*CH2CHCH2 + *O → *CH2CCH2 + *OH on Ru(0001) / optB88-vdW//rev-vdW-DF2 (remark: the same calculation in rev-vdW-DF2 missed its lab check) / activation barrier from the separately adsorbed reactants: 1.49 eV
the reaction HCOOH* + I* → HCOO* + HI* on Mo(110) / optB88-vdW//rev-vdW-DF2 (remark: the same calculation in rev-vdW-DF2 missed its lab check) / activation barrier from the separately adsorbed reactants: 1.33 eV
reaction Ir(acac)2* + O* → Ir(acac)* + CH3C(O)2CHC(CH3)O* on Ir(211), acac: acetylacetonate / r²SCAN+rVV10//rev-vdW-DF2 (remark: the same calculation in rev-vdW-DF2 missed its lab check; the barrier may be far too high, as the path may not begin at the reactant's lowest pose) / activation barrier from the separately adsorbed reactants: 2.34 eV
reaction Al(CH3CH(CH2)CH3)2* + TiCpCl3* → Al(CH3CH(CH2)CH3)2Cl* + TiCpCl2* on Al-terminated γ-TiAl(110) / r²SCAN+rVV10//rev-vdW-DF2 (remark: the same calculation in rev-vdW-DF2 missed its lab check; the energy of spin polarization is rev-vdW-DF2's; only an estimate, as no saddle converged; the slab's lower magnetic state isn't used) / activation barrier from the separately adsorbed reactants: 0.52 eV
the reaction CH3CH(CH3)NC(CH3)NC(CH2)CH3* + O* → CH3CH(CH2)NC(CH3)NC(CH2)CH3* + OH* on Cu(111) / rev-vdW-DF2 (remark: this method missed its lab check) / activation barrier from the separately adsorbed reactants: 1.12 eV
reaction Rh(CH2CHCHCH2)(Cp)* + O* → Rh(CH2CHCCH2)(Cp)* + OH* on Rh(211) / rev-vdW-DF2 (remark: this method missed its lab check) / activation barrier from the separately adsorbed reactants: 1.23 eV